Simulation summary

[PBEsol ΔSCF on r²SCAN+rVV10 geometries] NH2- and NH-covered beta-phase Si3N4(0001) (6.0 and 6.0 per nm², respectively), surface N atom (bonded to Si, and to W of the adsorbate; accepting an H bond from N; 0.1 Å below the adsorbate-free surface's top heavy atom) beside the adsorbed product of the step N-H* + WF6 → N-WF5* + HF, coverage 0.67 per nm² (remark: its lab check passed, but had no case like this; the product may have lower forms): N 1s binding energy (referenced to the vacuum level of the adsorbate-free surface, calibrated to one measured line) = 400.52 eV, N 1s chemical shift referenced to the substrate's own N 1s line = -0.03 eV
[HSE06 ΔSCF on r²SCAN+rVV10 geometries] dried amorphous SiO2, with strained, exposed Si and 1.4 free OH per nm², N atom (bonded to H and 2 C) of intact adsorbed imidazole, coverage 0.69 per nm² (remark: its lab check passed, but had no case like this; one small patch, and a learned potential made the glass; the surface is metastable, as it has a lower form): N 1s binding energy (referenced to the vacuum level of the adsorbate-free surface, calibrated to one measured line) = 408.58 eV